First-principles data

uncovered, distorted (100) face of TaN in its cubic phase, surface Ta atom (bonded to 5 N, and to Cl of the adsorbate; 0.6 Å below the adsorbate-free surface's top heavy atom) beside reacted ClF3 (split into Cl (on Ta) and 3 × F (on Ta)), at a coverage of 0.65/nm² by PBEsol ΔSCF on r2SCAN+rVV10 geometries (remark: its lab check passed, but had no case like this; the thin slab distorts; the surface is metastable, as it has a lower form; the slab is probably too thin, so it may be 0.4 eV off; its calibration, in a metal, may not carry over; other products may be lower) => Ta 4f7/2 binding energy (referenced to the Fermi level, calibrated to one measured line) 23.97 eV
bare Ta(110), surface Ta atom (bonded to 10 Ta; level with the surface's top heavy atom; one of 16 alike) by r2SCAN ΔSCF on r2SCAN+rVV10 geometries => Ta 4f7/2 binding energy (referenced to the Fermi level, calibrated to one measured line) 21.91 eV, Ta 4f7/2 binding energy shift relative to the substrate peak 0.35 eV, Ta 4f7/2 core-level shift excluding final-state screening, relative to the same line of the substrate 0.49 eV, final-state component of the Ta 4f7/2 CLS (referenced to the substrate line) -0.14 eV